Simulation summary

| Crystal | Case | Theory | Remark | Initial-state O 1s core-level binding energy shift relative to the O average in the defect-free film [eV] | Initial-state O 1s core-level binding energy shift relative to the same atom in the defect-free structure [eV] |
|---|---|---|---|---|---|
| amorphous InGaZnO4 | O atom (bonded to 2 In, 1 Ga and 1 Zn; 3.07 Å from the defect) at interstitial H (charge -1; as H on metal; nearest metals Ga at 1.6 Å, Zn at 1.8 Å, Zn at 2.9 Å, Ga at 3.1 Å and Zn at 3.5 Å) | r2SCAN | not checked against measurements; a learned potential made the glass; usually not the lowest form at this charge; includes a lasting rearrangement of the glass; without the cell's charged background, about 0.2 eV higher per unit of positive charge; with the core hole its sign may differ | -0.28 | 0.06 |